{"compound": "TaV2PtN", "space_group": "P4/mmm, No. 123", "method": "r²SCAN", "tantalum 5d occupation number per atom": 3.7, "occupied Ta 5d band centre relative to EF [eV]": -3.43, "vanadium 3d occupation number per atom": 3.7, "occupied V 3d band centre relative to EF [eV]": -2.19, "platinum 5d occupation number per atom": 8.9, "occupied Pt 5d band centre relative to EF [eV]": -4.06}
{"compound": "Ba2AcNpO6", "space_group": "P2_1/c, No. 14", "method": "r2SCAN+U", "main component Vzz of the EFG tensor at Ba [×10²¹ V/m²]": -9.35, "EFG asymmetry (Ba)": 0.06, "Ba quadrupolar coupling magnitude [MHz]": 53.4, "highest zero-field quadrupole resonance frequency of the Ba nuclei [MHz]": 26.7, "main component Vzz of the EFG tensor at Ac [×10²¹ V/m²]": 10.6, "EFG asymmetry (Ac)": 0.44}
{"compound": "K3GdTe2O9", "space_group": "P63/mmc", "method": "r²SCAN", "magnetic polarization J [T]": 0.36}
{"compound": "C12H8Br2N4Ni", "space_group": "P-1, No. 2", "method": "r2SCAN+rVV10", "electron mass 2° off the a-axis [m_e]": 1.5, "electron effective mass along a direction 15° from [01−1] [m_e]": 7.9, "electron effective mass along a direction 16° from [1−1−1] [m_e]": 24}